DFT results

Sr2CdIrO6 (P21/c), (10-1) surface; r²SCAN; surface formation energy 1.11 J m⁻²
palladinite (palladium oxide); r²SCAN; mass density 8.13 g/cm^3; energy above the lowest-energy combination of other phases -128 meV per atom; cohesive energy 4.06 eV per atom; density of states at the Fermi energy 0.19 per eV per atom [measured: density = 8.3 g/cm³, cohesive energy = 741 kJ/mol (heats of formation)]
CuMgSi (P63/mmc); r²SCAN; square root of the Fermi-surface average of v_F² 10.70 10⁵ m/s; plasma frequency ω_p along a 6.12 eV; ω_p (E ∥ b) 6.12 eV; plasma frequency ω_p along c 9.63 eV
GaBeBSe4 (I-4), temperature: 300; r²SCAN+rVV10; r2SCAN Boltzmann-transport lattice thermal conductivity κ_l along the best-conducting direction at 300 K 19.95 W/(m·K); lattice contribution to the thermal conductivity at 300 K (directional average, single isotope per element, r2SCAN + BTE) 16.59 W/(m·K); four-phonon scattering rate of heat-carrying phonons normalized to their total rate at 300 K (Boltzmann equation, r2SCAN functional) 3.6 %; κ-weighted median phonon MFP (r2SCAN, BTE, 300 K) 134.9 nm; a-axis lattice thermal conductivity at 300 K (r2SCAN, phonon BTE) 13.61 W/(m·K); κ_L along b at 300 K (r2SCAN, phonon BTE) 13.61 W/(m·K)
Sn4Sb2Te (R-3m); r²SCAN; mass density 6.60 g/cm^3; energy above the lowest-energy combination of other phases 39 meV per atom; density of states at the Fermi energy 0.20 per eV per atom
Ga2MgSiAs4 (P2221); HSE; calculated lowest direct bandgap 1.34 eV
LiAgGa2Se4 (I-4), (110) surface; r²SCAN; surface formation energy 0.41 J m⁻²
CaPdO3 (Cmcm), start: r²SCAN, carriers: electrons; G0W0@r²SCAN; G₀W₀ conduction-band effective mass in the light-mass direction 1.30 mₑ; m_e* (G0W0, heaviest direction) 2.65 mₑ; assured electron density-of-states effective mass (G0W0) 4.44 mₑ; N_v*K* (electrons, G_0W_0) 5.6; assured electron complexity factor (G0W0) 5
GeSi2N2 (Cmc21), temperature: 300; Boltzmann equation in the hybrid HSE06; HSE06 lattice thermal conductivity κ_lat at 300 K, averaged over x, y and z 49.3 W/(m·K); lattice contribution to the thermal conductivity at 300 K, minimized over direction (Boltzmann equation, HSE06 hybrid functional) 38.33 W/(m·K); κ_L,max/κ_L,min at 300 K (HSE06, BTE) 1.65; phonon ⟨Γ/ω⟩ at 300 K (HSE06, BTE) 0.30 %; off-diagonal share of the lattice thermal conductivity at 300 K in an HSE06 BTE calculation 0.00 %
Rb2KAg9Au6 (P6/mmm), (20-23) surface; r²SCAN; surface formation energy 0.68 J m⁻²
delafossite AgCoO2 (R-3m); r²SCAN+U; mass density 7.57 g/cm^3; energy above the lowest-energy combination of other phases -84 meV per atom
Be2B2O5 (Imm2), temperature: 300; Boltzmann equation in r²SCAN; average lattice thermal conductivity at 300 K from the Boltzmann transport equation with r2SCAN 80.01 W/(m·K); r2SCAN phonon thermal conductivity κ_ph in the direction of poorest heat conduction at 300 K 45.83 W/(m·K); maximum-to-minimum directional phonon thermal conductivity ratio at 300 K from the r²SCAN functional 3.1; average frequency-normalised phonon broadening at 300 K at the r2SCAN level 0.5 %; off-diagonal share of the lattice thermal conductivity at 300 K from r2SCAN Boltzmann transport 0.50 %
orthorhombic PdSe2 (Pbca), gap: HSE06, wavelength: 365, period: 100, width: 30, height: 150; Meep, on r²SCAN; extinction ratio of the wire grid at 365 nm 26.0 dB; optical transmission through the wire-grid polarizer (WGP) at 365 nm 65 %
SnNb2ZrH6 (I4/mmm), (107)-oriented surface; r²SCAN; surface formation energy 0.92 J m⁻²
Cu2Nb3Ti2 (I4/mmm); r²SCAN; modulus of rigidity (G) 41 GPa; E 112 GPa
Al2SiO5 (Pmmn); r²SCAN; formation energy per atom -3.19 eV per atom [measured: Al2SiO5 (sillimanite, Pnma): formation enthalpy = -2586.1 kJ/mol (298.15 K)]